First-principles data

crystal; space group; case; experiment; theory; remark; result
monoclinic Cd₅BeS₅Se; Cm, #8; -; -; PBEsol; -; directional harmonic mean hole mass ⟨1/m_h*⟩⁻¹ 0.373 mₑ
monoclinic Ca₂CdO₃; C2/m, #12; -; -; r²SCAN; -; "directional harmonic mean hole mass ⟨1/m_h*⟩⁻¹ 1.397 mₑ; E − E(Immm ordering) 1.129 meV atom⁻¹"
orthorhombic plumbous oxide; -; -; -; MGGAC; doubtful; directional harmonic mean hole mass ⟨1/m_h*⟩⁻¹ 2.304 mₑ
triclinic C₁₈H₁₂N₄; P1̄, #2; -; -; HISS; doubtful; directional harmonic mean hole mass ⟨1/m_h*⟩⁻¹ 0.877 mₑ
Pb2CaB2Se6; C2/m; -; -; r²SCAN; -; directional harmonic mean hole mass ⟨1/m_h*⟩⁻¹ 0.789 mₑ
monoclinic InAlS₂; Cm, #8; -; -; r²SCAN; -; directional harmonic mean hole mass ⟨1/m_h*⟩⁻¹ 0.363 mₑ
orthorhombic Sr₄TiGeO₈; Cmmm, #65; -; -; LAK; doubtful; directional harmonic mean hole mass ⟨1/m_h*⟩⁻¹ 1.488 mₑ
In2GaAlSe4; I-4; -; -; TASK; -; directional harmonic mean hole mass ⟨1/m_h*⟩⁻¹ 0.554 mₑ
ZrS2; P63mc; +1% biaxial strain in the (0001) plane; -; SCAN+rVV10; -; "directional harmonic mean hole mass ⟨1/m_h*⟩⁻¹ 0.876 mₑ; elastic strain energy 2.191 meV atom⁻¹; mean in-plane stress σ_∥ (positive = tensile) 1.571 GPa"
HgSe; P3221; -; HgSe (zinc blende, F-43m): hole mass 0.78 m_e; PBEsol; doubtful: two programs disagree under PBEsol; directional harmonic mean hole mass ⟨1/m_h*⟩⁻¹ 4.064 mₑ
beta-zinc pyrovanadate; -; -; -; PBEsol; doubtful; directional harmonic mean hole mass ⟨1/m_h*⟩⁻¹ 2.442 mₑ
tetragonal BaCdAsF; P4/nmm, #129; -; -; PBEsol; -; directional harmonic mean hole mass ⟨1/m_h*⟩⁻¹ 0.346 mₑ
monoclinic Hf₂Zr₂S₅Se₃; Pm, #6; under +3% shear between [100] and [010]; -; rev-vdW-DF2; -; "directional harmonic mean hole mass ⟨1/m_h*⟩⁻¹ 0.260 mₑ; elastic strain energy 3.363 meV atom⁻¹; shear stress 1.541 GPa"
AgAlHBr3; P1; -; -; PBEsol; -; directional harmonic mean hole mass ⟨1/m_h*⟩⁻¹ 1.329 mₑ
triclinic C₅H₁₀N₂O₇P₂; P1̄, #2; at 6 GPa; -; r²SCAN+D3(BJ); -; directional harmonic mean hole mass ⟨1/m_h*⟩⁻¹ 2.846 mₑ
Ca5B3O9F; Cm; +2.25% shear strain between [100] and [010]; -; r²SCAN; doubtful; directional harmonic mean hole mass ⟨1/m_h*⟩⁻¹ 3.121 mₑ